Calculated properties

[HSE06-D3(BJ)//r²SCAN+rVV10 with a CCSD(T) cluster correction] β-Si₃N₄(0001) with a mixed termination of 6.0 NH₂ nm⁻² and 6.0 NH nm⁻², etch step (*N)2(*NH)SnF + HF(g) → (*N)2SnF2···*NH2 (HF adding across the Sn-N back bond (to *NH); Sn in place of the reacting Si atom), 1.50 nm² slab model (remark: not checked against measurements): reactant adsorption energy (negative if bound) = -0.71 eV, ΔE (separated reactants → product) = -1.02 eV
[HSE06-D3(BJ)//r²SCAN+rVV10 with a ωB97M-V cluster correction] Si(100)-(2×1) with a monolayer of hydrogen (one H on every dimerized Si), reaction Si-H* + TaCl5 → Si-TaCl4* + HCl (ligand exchange on a hydrogen-ended surface), lateral cell size 1.18 nm² (remark: not checked against measurements): reactant adsorption energy (negative if bound) = -0.94 eV, energy of reaction ΔEr (reactants and products both separated) = 0.26 eV, ΔE_rxn from separated reactants to products still adsorbed on the surface = 0.13 eV, energy of desorption of the volatile reaction product = 0.12 eV
[RPBE//r²SCAN+rVV10] amorphous InGaZnO₄ surface with an OH density of 6.9 nm⁻², reaction O-AlMe(OiPr)* + H2O → O-Al(OH)(OiPr)* + CH4 (co-reactant's ligand exchange; following O-H* + AlMe2(OiPr) → O-AlMe(OiPr)* + CH4; the grafted Al is bonded to two O of the surface), lateral cell area of 1.16 nm² (remark: not checked against measurements; one patch of a glass that a learned potential made): adsorption energy before reaction (negative if bound) = -0.23 eV, E_rxn (separated products vs. separated reactants) = -1.34 eV, reaction energy to the adsorbed product state, referenced to the separated reactants, before desorption = -1.17 eV, desorption energy of the volatile product = -0.17 eV
[rev-vdW-DF2//r²SCAN+rVV10] α-cristobalite SiO2(101) with 4.9 single silanols per nm², etch step (*O)2ZrF2 + H2O(g) → (*O)ZrF2(OH)···*OH (H2O adding across the Zr-O back bond; once the site has reacted with 1 HF; Zr in place of the reacting Si atom; the site also has a dative bond to *OH), 1.63 nm² cell (remark: not checked against measurements): reactant adsorption energy (negative if bound) = -0.85 eV, ΔE (separated reactants → product) = -0.13 eV, ΔE_rxn (separated reactants → product, best site found) = -0.22 eV
[HSE06-D3(BJ)//r²SCAN+rVV10] Si₀.₅Ge₀.₅(100)-(2×1):H surface (one H per dimer atom), reaction Si-H* + Zr(NMe2)4 → Si-Zr(NMe2)3* + HNMe2 (ligand exchange on a hydrogen-ended surface), lateral cell area of 1.22 nm² (remark: not checked against measurements; one random arrangement of the alloy): adsorption energy before reaction (negative if bound) = -0.83 eV, E_rxn (separated products vs. separated reactants) = -0.55 eV, reaction energy to the adsorbed product state, referenced to the separated reactants, before desorption = -0.83 eV, desorption energy of the volatile product = 0.28 eV
[rev-vdW-DF2//r²SCAN+rVV10] hydroxylated (1̄11) surface of monoclinic HfO₂, bearing 2.3 terminal and 2.3 bridging OH groups per square nanometre, reaction OH* + aniline → NHPh* + H2O (surface group's replacement), lateral cell area of 1.31 nm² (remark: not checked against measurements): adsorption energy before reaction (negative if bound) = -1.38 eV, E_rxn (separated products vs. separated reactants) = 0.25 eV, overall reaction energy at the best site found, separated reactants to separated products = 0.24 eV, reaction energy to the adsorbed product state, referenced to the separated reactants, before desorption = -0.78 eV, desorption energy of the volatile product = 1.03 eV
[HSE06-D3(BJ)//r²SCAN+rVV10] otherwise H-terminated Ge(001)-(2×1), reaction PH2C(CH3)3(g) → PHC(CH3)3* + H* (dissociative adsorption) at the two atoms of one dimer (bare Ge and bare Ge), lateral cell area of 2.56 nm² (remark: not checked against measurements): adsorption energy before reaction (negative if bound) = -1.66 eV, reaction energy ΔE, separated reactants → product = -2.03 eV
[RPBE//r²SCAN+rVV10] hydroxylated anatase TiO₂(001) surface with a terminal OH density of 4.7 nm⁻², reaction O-H* + HfCl4 → O-HfCl3* + HCl (first ligand exchange), lateral cell area of 1.28 nm² (remark: not checked against measurements): adsorption energy before reaction (negative if bound) = 0.51 eV, E_rxn (separated products vs. separated reactants) = 0.17 eV, reaction energy to the adsorbed product state, referenced to the separated reactants, before desorption = 0.26 eV, desorption energy of the volatile product = -0.09 eV
[r²SCAN+rVV10] Cl-covered Si0.75Ge0.25(001)-2×1, strained to the lattice of Si (−1.0%), reaction H2(g) + Cl* → H* + HCl(g) (exchange with a surface group; the two bonds swap partners) at a surface Si atom, 2.36 nm² cell (remark: not checked against measurements; one random arrangement of the alloy): adsorption energy before reaction (negative if bound) = -0.03 eV, E_rxn (separated products vs. separated reactants) = 0.77 eV, reaction energy to the adsorbed product state, referenced to the separated reactants, before desorption = 0.60 eV, desorption energy of the volatile product = 0.18 eV
[r²SCAN+rVV10] hydroxylated wurtzite ZnO(0001) with 5.6 bridging OH/nm², reaction O-InMe2* + H2O → O-InMe(OH)* + CH4 (co-reactant's ligand exchange; following O-H* + InMe3 → O-InMe2* + CH4; the grafted In is bonded to one O and one OH of the surface), lateral cell area of 1.08 nm² (remark: not checked against measurements; the polar slab has an unscreened field): adsorption energy before reaction (negative if bound) = -1.20 eV, E_rxn (separated products vs. separated reactants) = -1.29 eV, overall reaction energy at the best site found, separated reactants to separated products = -1.37 eV, reaction energy to the adsorbed product state, referenced to the separated reactants, before desorption = -1.59 eV, desorption energy of the volatile product = 0.30 eV
[rev-vdW-DF2//r²SCAN+rVV10] bare Al(111) surface, reaction Ru(dmbd)(CO)3 → Ru(dmbd)(CO)2* + CO* (dissociative adsorption; dmbd = 2,3-dimethylbutadiene), lateral cell area of 1.10 nm² (remark: not checked against measurements): adsorption energy before reaction (negative if bound) = -0.44 eV, reaction energy ΔE, separated reactants → product = -0.49 eV, reaction energy ΔE, separated reactants → product, at the most favorable site found = -0.53 eV
[rev-vdW-DF2//r²SCAN+rVV10] clean (2×2)-reconstructed GaN(0001̄) with gallium adatoms, reaction N2H4(g) → N2H3* + H* (dissociative adsorption; N2H3 goes to the Ga adatom and H to the N rest atom) at an adatom and the nearest rest atom (bare Ga and bare N), lateral cell area of 1.05 nm² (remark: not checked against measurements): adsorption energy before reaction (negative if bound) = -1.62 eV, reaction energy ΔE, separated reactants → product = -2.60 eV
[rev-vdW-DF2//r²SCAN+rVV10] Ru(0001) with an ordered (2×2) adlayer of hcp-site O at θ = 1/4, reaction H2S → SH* + H* (dissociative adsorption), lateral cell area of 1.01 nm² (remark: not checked against measurements): adsorption energy before reaction (negative if bound) = -1.27 eV, reaction energy ΔE, separated reactants → product = -0.98 eV, reaction energy ΔE, separated reactants → product, at the most favorable site found = -1.81 eV
[r²SCAN+rVV10] 4H-SiC(0001̄) with H on all other sites, reaction H(g) + Cl* → HCl(g) (abstraction by a radical) at a surface C atom, with an H-terminated C neighbour, 0.98 nm² supercell (remark: not checked against measurements): adsorption energy before reaction (negative if bound) = -0.04 eV, E_rxn (separated products vs. separated reactants) = -0.94 eV, reaction energy to the adsorbed product state, referenced to the separated reactants, before desorption = -1.12 eV, desorption energy of the volatile product = 0.18 eV
[RPBE//r²SCAN+rVV10] HfF4(100) with one added HfF4 unit, ligand transfer F* + Hhfac → hfac* + HF, which hands hfac to the added Hf atom (originally bonded to 6 F), 1.52 nm² cell (remark: not checked against measurements): adsorption energy before reaction (negative if bound) = -0.01 eV, reaction energy to the adsorbed products, referenced to the separated reactants, excluding desorption = 1.20 eV, energy change of reaction at infinite separation of reactants and products, using the lowest-energy form of the surface found = 0.07 eV
[r²SCAN+rVV10] monoclinic ZrO₂(1̄11) ALD starting surface with 4.5 bridging hydroxyls (OH) per nm², reaction O-Zr(C5H5)(NMe2)2* + O3 → O-Zr(NMe2)2(C5H5O3)* (oxidant's insertion; following O-H* + ZrCp(NMe2)3 → O-Zr(C5H5)(NMe2)2* + HNMe2; the grafted Zr is bonded to two O of the surface), lateral cell area of 1.33 nm² (remark: not checked against measurements; an electron probably moves on adsorption; the surface has already gained unpaired spins): adsorption energy before reaction (negative if bound) = -1.53 eV